First-principles data

Pd-In-Ga compound Pd7InGa2 (I4/mmm), (001) slab | r²SCAN+rVV10 | E_surf 1.72 J/m^2
La-Cu-In compound LaCu2In2 (C2/m), (010) slab | DFT (PBEsol) | E_surf 1.16 J/m^2
CdZn4Se4S (Imm2), (152) surface | DFT (r2SCAN) | E_surf 0.43 J/m^2
Mn-Pd compound Mn3Pd7 (Cmmm), (131) slab | r²SCAN+rVV10 | E_surf 1.98 J/m^2
BiLaO2I2 (P4mm), (113) slab | r²SCAN+D4 | E_surf 0.49 J/m^2
yttrium zirconium oxide Y4Zr3O12 (P1), (1-20) slab | DFT (r2SCAN) | E_surf 1.15 J/m^2
hafnium vanadium silicide Hf5VSi4 (P4/m), (110) slab | DFT (r2SCAN) | E_surf 2.29 J/m^2
scandium copper germanide Sc3CuGe3 (C2/m), (001) slab | DFT (r2SCAN) | E_surf 1.23 J/m^2